Calculations on the gas-phase dissociative ionization e⁻ + SbCl2(SMe) → SbCl2 + SMe⁺ (rearranged) + 2 e⁻ with PBE0-D3(BJ)//ωB97X-D3(BJ) (remark: not checked against measurements) yield a minimum energy thermochemically required for the reaction at 0 K of 10.52 eV.
With r²SCAN+rVV10//rev-vdW-DF2, we obtain for (CH3)2NNH2* dissociation to CH3N(CH2)NH2* and H* on Ir(111) with 1.9 preadsorbed methylcyclopentadienyl groups per nm² (supercell area of 1.61 nm²) (remark: the same calculation in rev-vdW-DF2 missed its lab check on clean surfaces' barriers; any barrier to entering the layer is left out) a transition-state level on the energy profile, with the gas-phase reactant as zero of -0.82 eV.
Calculations on the gas-phase reaction MoCp2 + SiF(OH)(OSiH3)2 → MoH(OSiF(OSiH3)2)Cp2 (second reactant: a molecular model of a silanol beside a fluoride; surface modeled: silica) with ωB97X-D3(BJ) yield a molar reaction entropy Δ_rS at T = 298 K and p = 1 bar of -234.2 J/(mol K) and a zero-point energy correction to the reaction enthalpy of 11.0 kJ mol⁻¹.
With optB88-vdW//rev-vdW-DF2, we obtain for NO on the dmpd-covered Ru(0001) surface (1.3 dmpd nm⁻²) (1.59 nm² cell, dmpd: 2,4-dimethylpentadienyl) (remark: the same calculation in rev-vdW-DF2 missed its lab check on clean surfaces) an E_ads (negative if bound) of -3.00 eV.